At the PBE0-D3(BJ)//ωB97X-D3(BJ) level, the gas-phase ion-pair formation e⁻ + HfCp2Cl2 → HfCpCl2⁺ + Cp⁻ + e⁻ (remark: not checked against measurements) shows a thermodynamic energy threshold E$_{thr}$ at 0 K of 8.87 eV.